Relaxed structures from a DFT study of perovskite CaTiO3 with 2 Gd for Ca and 1 Ca vacancy in 8 formula units; lowest arrangement found, stress-free

They can include metastable forms, forms that only their symmetry keeps from distorting, and reference structures, such as a clean host or a free molecule. Many lattices were held, and may come from another functional. Learned potentials proposed many of the starting structures, and made any amorphous part.

A crystal, started in the perovskite structure (Ca5Gd2Ti8O24), loosely relaxed in PBEsol with the lattice free:
{"group": "Pm", "cell": {"a": 7.599, "b": 7.586, "c": 7.639, "beta": 91.21}, "sites": [["Ca", "1a", 0.004, 0, 0.4795], ["Ca", "1a", 0.0181, 0, 0.9788], ["Ca", "1a", 0.5207, 0, 0.4792], ["Ca", "1b", 0.4771, 0.5, 0.0277], ["Ca", "1b", 0.9738, 0.5, 0.5268], ["Gd", "1b", 0.4624, 0.5, 0.5192], ["Gd", "1b", 0.9681, 0.5, 0.0144], ["O", "1a", 0.1953, 0, 0.7135], ["O", "1a", 0.267, 0, 0.3021], ["O", "1a", 0.7074, 0, 0.2206], ["O", "1a", 0.7838, 0, 0.7763], ["O", "1b", 0.2144, 0.5, 0.1922], ["O", "1b", 0.2987, 0.5, 0.7746], ["O", "1b", 0.7133, 0.5, 0.6893], ["O", "1b", 0.8002, 0.5, 0.2695], ["O", "2c", 0.2075, 0.3002, 0.4901], ["O", "2c", 0.2813, 0.2167, 0.9944], ["O", "2c", 0.4953, 0.2241, 0.6844], ["O", "2c", 0.4964, 0.2974, 0.2866], ["O", "2c", 0.7161, 0.3057, 0.99], ["O", "2c", 0.7881, 0.2142, 0.4901], ["O", "2c", 0.9963, 0.2148, 0.1945], ["O", "2c", 0.9969, 0.2959, 0.7855], ["Ti", "2c", 0.2413, 0.247, 0.2515], ["Ti", "2c", 0.2505, 0.2435, 0.7613], ["Ti", "2c", 0.7367, 0.2458, 0.7543], ["Ti", "2c", 0.742, 0.2446, 0.2491]]}

A crystal, started in the perovskite structure (5 Ca, 2 Gd, 24 O and 8 Ti atoms), loosely relaxed in PBEsol with the lattice free:
39
Lattice="7.5812 0.0019 0.0008 0.0019 7.629 0.0721 0.0008 0.0719 7.6015" pbc="T T T"
O 1.551 1.61 0.045
O 6.056 1.62 0.045
O 2.092 6.201 0.076
O 5.495 6.207 0.078
Ca 3.782 0.148 0.217
O 3.803 2.097 1.644
O 1.537 3.884 1.724
O 6.065 3.89 1.726
O 0.008 6.19 1.724
Ti 1.866 1.959 1.914
Ti 5.63 2 1.889
Ti 1.922 5.704 1.896
Ti 5.656 5.725 1.901
O 2.189 0.077 2.265
O 5.416 0.08 2.269
O 0.02 1.759 2.332
O 3.797 5.579 2.293
Ca 7.574 3.775 3.668
Ca 7.58 7.471 3.718
Gd 3.798 0.263 3.87
O 2.292 2.237 3.852
O 5.322 2.248 3.853
O 1.579 5.51 3.887
O 6.007 5.515 3.89
Ca 3.792 4.014 4.01
O 1.538 0.102 5.421
O 6.053 0.104 5.423
O 3.795 6.095 5.372
O 0.01 2.354 5.525
Ti 1.905 1.985 5.718
Ti 5.675 1.984 5.723
Ti 1.925 5.704 5.764
Ti 5.661 5.705 5.768
O 3.8 1.51 5.917
O 2.173 3.898 5.998
O 5.422 3.899 6.002
O 0.004 5.581 6.18
Gd 0.005 7.55 7.429
Ca 0.004 3.693 7.53

A crystal, started in the perovskite structure (Ca5Gd2Ti8O24), loosely relaxed in PBEsol with the lattice free:
{"group": "Pm", "cell": {"a": 7.594, "b": 7.577, "c": 7.636, "beta": 91.15}, "sites": [["Ca", "1a", 0.0222, 0, 0.981], ["Ca", "1a", 0.5211, 0, 0.4845], ["Ca", "1b", 0.4677, 0.5, 0.5202], ["Ca", "1b", 0.4763, 0.5, 0.028], ["Ca", "1b", 0.9732, 0.5, 0.0143], ["Gd", "1a", 0.0052, 0, 0.4723], ["Gd", "1b", 0.9731, 0.5, 0.5353], ["O", "1a", 0.1917, 0, 0.7135], ["O", "1a", 0.2713, 0, 0.3124], ["O", "1a", 0.7109, 0, 0.2396], ["O", "1a", 0.7909, 0, 0.7755], ["O", "1b", 0.216, 0.5, 0.206], ["O", "1b", 0.2959, 0.5, 0.777], ["O", "1b", 0.7179, 0.5, 0.6987], ["O", "1b", 0.8061, 0.5, 0.2806], ["O", "2c", 0.1955, 0.2918, 0.4969], ["O", "2c", 0.2767, 0.2171, 0.9995], ["O", "2c", 0.4962, 0.2194, 0.694], ["O", "2c", 0.498, 0.2931, 0.2895], ["O", "2c", 0.7148, 0.2997, 0.9986], ["O", "2c", 0.7971, 0.2199, 0.4981], ["O", "2c", 0.9973, 0.2975, 0.7835], ["O", "2c", 0.9979, 0.1992, 0.2117], ["Ti", "2c", 0.245, 0.2488, 0.2501], ["Ti", "2c", 0.2511, 0.2471, 0.7604], ["Ti", "2c", 0.7357, 0.246, 0.7597], ["Ti", "2c", 0.7403, 0.2479, 0.2467]]}

A crystal, started in the perovskite structure (Ca5Gd2Ti8O24), relaxed in PBEsol with the lattice free:
{"group": "Pm", "cell": {"a": 7.599, "b": 7.59, "c": 7.634, "beta": 91.25}, "sites": [["Ca", "1a", 0.0101, 0, 0.4848], ["Ca", "1a", 0.0292, 0, 0.9835], ["Ca", "1a", 0.5232, 0, 0.4831], ["Ca", "1b", 0.4718, 0.5, 0.522], ["Ca", "1b", 0.479, 0.5, 0.0322], ["Gd", "1b", 0.9751, 0.5, 0.0195], ["Gd", "1b", 0.9781, 0.5, 0.5378], ["O", "1a", 0.2002, 0, 0.7202], ["O", "1a", 0.2722, 0, 0.3066], ["O", "1a", 0.7165, 0, 0.2343], ["O", "1a", 0.7924, 0, 0.7821], ["O", "1b", 0.2189, 0.5, 0.2011], ["O", "1b", 0.2996, 0.5, 0.7787], ["O", "1b", 0.7236, 0.5, 0.6995], ["O", "1b", 0.8127, 0.5, 0.2797], ["O", "2c", 0.0016, 0.3007, 0.7876], ["O", "2c", 0.0018, 0.2149, 0.1974], ["O", "2c", 0.2022, 0.2955, 0.4957], ["O", "2c", 0.285, 0.219, 0.9992], ["O", "2c", 0.5013, 0.2192, 0.6927], ["O", "2c", 0.5023, 0.2925, 0.2898], ["O", "2c", 0.7209, 0.3066, 0.9979], ["O", "2c", 0.7994, 0.2219, 0.4975], ["Ti", "2c", 0.2466, 0.2471, 0.2565], ["Ti", "2c", 0.2596, 0.2446, 0.7642], ["Ti", "2c", 0.7392, 0.245, 0.7612], ["Ti", "2c", 0.7452, 0.245, 0.2538]]}

A crystal, started in the perovskite structure (Ca5Gd2Ti8O24), relaxed in r2SCAN+rVV10 with the lattice free:
{"group": "Pm", "cell": {"a": 7.607, "b": 7.603, "c": 7.637, "beta": 91.12}, "sites": [["Ca", "1a", 0.0105, 0, 0.4849], ["Ca", "1a", 0.0273, 0, 0.9843], ["Ca", "1a", 0.5236, 0, 0.4841], ["Ca", "1b", 0.4727, 0.5, 0.5214], ["Ca", "1b", 0.4799, 0.5, 0.0314], ["Gd", "1b", 0.9767, 0.5, 0.0185], ["Gd", "1b", 0.9795, 0.5, 0.5354], ["O", "1a", 0.2014, 0, 0.7204], ["O", "1a", 0.2728, 0, 0.3065], ["O", "1a", 0.715, 0, 0.2313], ["O", "1a", 0.7913, 0, 0.782], ["O", "1b", 0.2182, 0.5, 0.2027], ["O", "1b", 0.2977, 0.5, 0.7795], ["O", "1b", 0.7245, 0.5, 0.6996], ["O", "1b", 0.811, 0.5, 0.2794], ["O", "2c", 0.0015, 0.299, 0.7875], ["O", "2c", 0.0016, 0.2146, 0.1995], ["O", "2c", 0.203, 0.2944, 0.4962], ["O", "2c", 0.2849, 0.2189, 0.9997], ["O", "2c", 0.5011, 0.2199, 0.6939], ["O", "2c", 0.5021, 0.2924, 0.2899], ["O", "2c", 0.7211, 0.3058, 0.9978], ["O", "2c", 0.7975, 0.2204, 0.4972], ["Ti", "2c", 0.2481, 0.2464, 0.256], ["Ti", "2c", 0.2598, 0.2441, 0.764], ["Ti", "2c", 0.7392, 0.2447, 0.7608], ["Ti", "2c", 0.7452, 0.2442, 0.2528]]}

A crystal, started in the perovskite structure (Ca5Gd2Ti8O24), relaxed in LDA with the lattice free:
{"group": "Pm", "cell": {"a": 7.53, "b": 7.522, "c": 7.551, "beta": 91.29}, "sites": [["Ca", "1a", 0.0115, 0, 0.4811], ["Ca", "1a", 0.03, 0, 0.9827], ["Ca", "1a", 0.5276, 0, 0.4822], ["Ca", "1b", 0.4704, 0.5, 0.5221], ["Ca", "1b", 0.4785, 0.5, 0.0326], ["Gd", "1b", 0.9764, 0.5, 0.0194], ["Gd", "1b", 0.9787, 0.5, 0.5372], ["O", "1a", 0.1978, 0, 0.7206], ["O", "1a", 0.2745, 0, 0.3092], ["O", "1a", 0.7144, 0, 0.2322], ["O", "1a", 0.7918, 0, 0.7843], ["O", "1b", 0.2182, 0.5, 0.2041], ["O", "1b", 0.2986, 0.5, 0.7801], ["O", "1b", 0.7223, 0.5, 0.6981], ["O", "1b", 0.8134, 0.5, 0.2804], ["O", "2c", 0.0006, 0.3005, 0.7882], ["O", "2c", 0.0013, 0.213, 0.1987], ["O", "2c", 0.2018, 0.295, 0.4979], ["O", "2c", 0.2841, 0.2191, 0.0005], ["O", "2c", 0.5003, 0.2187, 0.6915], ["O", "2c", 0.5021, 0.2937, 0.2907], ["O", "2c", 0.7203, 0.3086, 0.9985], ["O", "2c", 0.799, 0.2197, 0.4983], ["Ti", "2c", 0.2493, 0.2463, 0.2553], ["Ti", "2c", 0.2595, 0.2442, 0.7614], ["Ti", "2c", 0.7398, 0.245, 0.76], ["Ti", "2c", 0.7463, 0.245, 0.2519]]}
